{"formula": "PdAg₅", "sg": "No. 189", "xc": "GGA-PBEsol", "density of states within about 0.2 eV of the Fermi level [states/eV per atom]": 0.289}